Computed values

Crystal & System & Functional & Dipole moment at R = 1.2 Å [D] \\
\hline
H + Li system (two neutral atoms in free space) & lowest electronic state found, positive if the Li end is positive & scalar-relativistic r2SCAN & 5.14 \\